Calculated properties

Calculations on Y4Rh7Ge6 (Im-3m, #229) with DFT (r2SCAN) yield a main component Vzz of the EFG tensor at Y of 12.3 ×10²¹ V/m², a (Vxx − Vyy)/Vzz at the Y site of 0.00, a main component Vzz of the EFG tensor at Ge of 3.92 ×10²¹ V/m², a (Vxx − Vyy)/Vzz at the Ge site of 0.00, a modulus of the germanium nuclear quadrupole coupling e²Qq/h of 18.6 MHz and a highest nuclear quadrupole resonance frequency of germanium of 3.10 MHz.
Calculations on FePd2 (P-3m1, #164) with DFT (r2SCAN) yield a main component Vzz of the EFG tensor at Fe of -0.63 ×10²¹ V/m², a (Vxx − Vyy)/Vzz at the Fe site of 0.00, a main component Vzz of the EFG tensor at Pd of 5.73 ×10²¹ V/m², a (Vxx − Vyy)/Vzz at the Pd site of 0.00, a modulus of the palladium nuclear quadrupole coupling e²Qq/h of 91.4 MHz and a highest nuclear quadrupole resonance frequency of palladium of 27.4 MHz.
Calculations on NaRhF5 (C2/c, #15) with DFT (r2SCAN) yield a main component Vzz of the EFG tensor at Na of -0.41 ×10²¹ V/m², a (Vxx − Vyy)/Vzz at the Na site of 0.64, a modulus of the sodium nuclear quadrupole coupling e²Qq/h of 1.03 MHz, a highest nuclear quadrupole resonance frequency of sodium of 0.548 MHz, a main component Vzz of the EFG tensor at Rh of -10.4 ×10²¹ V/m² and a (Vxx − Vyy)/Vzz at the Rh site of 0.65.
With DFT (r2SCAN), we obtain for Ag2PdAlF6 (P-1, #2) a main component Vzz of the EFG tensor at Ag of -4.54 ×10²¹ V/m², a (Vxx − Vyy)/Vzz at the Ag site of 0.67, a main component Vzz of the EFG tensor at Al of -1.10 ×10²¹ V/m², a (Vxx − Vyy)/Vzz at the Al site of 0.74, a modulus of the aluminum nuclear quadrupole coupling e²Qq/h of 3.89 MHz and a highest nuclear quadrupole resonance frequency of aluminum of 1.07 MHz.
Calculations on Ta5CuS (F-43m, #216) with DFT (r2SCAN) yield a main component Vzz of the EFG tensor at Cu of 1.67 ×10²¹ V/m², a (Vxx − Vyy)/Vzz at the Cu site of 0.00, a modulus of the copper nuclear quadrupole coupling e²Qq/h of 8.90 MHz, a highest nuclear quadrupole resonance frequency of copper of 4.45 MHz, a main component Vzz of the EFG tensor at S of -1.87 ×10²¹ V/m² and a (Vxx − Vyy)/Vzz at the S site of 0.00.
With DFT (r2SCAN), we obtain for Mn2Ru (P63/mmc, #194) a main component Vzz of the EFG tensor at Ru of 1.92 ×10²¹ V/m², a (Vxx − Vyy)/Vzz at the Ru site of 0.27, a modulus of the ruthenium nuclear quadrupole coupling e²Qq/h of 21.4 MHz and a highest nuclear quadrupole resonance frequency of ruthenium of 6.32 MHz.
With r2SCAN+rVV10, we obtain for RbCa2Cl5 (Immm, #71) a main component Vzz of the EFG tensor at Rb of -3.06 ×10²¹ V/m², a (Vxx − Vyy)/Vzz at the Rb site of 0.55, a modulus of the rubidium nuclear quadrupole coupling e²Qq/h of 9.88 MHz, a highest nuclear quadrupole resonance frequency of rubidium of 5.19 MHz, a main component Vzz of the EFG tensor at Ca of -0.97 ×10²¹ V/m² and a (Vxx − Vyy)/Vzz at the Ca site of 0.27.
Calculations on ZnAu2F8 (C2/m, #12) with r2SCAN+rVV10 yield a main component Vzz of the EFG tensor at Zn of -4.44 ×10²¹ V/m², a (Vxx − Vyy)/Vzz at the Zn site of 0.72, a modulus of the zinc nuclear quadrupole coupling e²Qq/h of 13.1 MHz and a highest nuclear quadrupole resonance frequency of zinc of 3.63 MHz.
With DFT (r2SCAN), we obtain for Zr4Ni2Al5 (P2/m, #10) a main component Vzz of the EFG tensor at Ni of 5.85 ×10²¹ V/m², a (Vxx − Vyy)/Vzz at the Ni site of 0.51, a modulus of the nickel nuclear quadrupole coupling e²Qq/h of 22.9 MHz and a highest nuclear quadrupole resonance frequency of nickel of 12.0 MHz.
Calculations on YCuGeTe3 (Pnma, #62) with r2SCAN+rVV10 yield a main component Vzz of the EFG tensor at Ge of 5.54 ×10²¹ V/m², a (Vxx − Vyy)/Vzz at the Ge site of 0.14, a modulus of the germanium nuclear quadrupole coupling e²Qq/h of 26.3 MHz and a highest nuclear quadrupole resonance frequency of germanium of 4.37 MHz.
Calculations on Sc2MgCu3 (P-3m1, #164) with DFT (r2SCAN) yield a main component Vzz of the EFG tensor at Mg of 0.09 ×10²¹ V/m², a (Vxx − Vyy)/Vzz at the Mg site of 0.00, a modulus of the magnesium nuclear quadrupole coupling e²Qq/h of 0.448 MHz and a highest nuclear quadrupole resonance frequency of magnesium of 0.135 MHz.
Calculations on K2MgRh2O6 (R-3, #148) with DFT (r2SCAN) yield a main component Vzz of the EFG tensor at K of -5.11 ×10²¹ V/m², a (Vxx − Vyy)/Vzz at the K site of 0.00, a modulus of the potassium nuclear quadrupole coupling e²Qq/h of 7.45 MHz, a highest nuclear quadrupole resonance frequency of potassium of 3.73 MHz, a main component Vzz of the EFG tensor at Mg of 0.73 ×10²¹ V/m² and a (Vxx − Vyy)/Vzz at the Mg site of 0.00.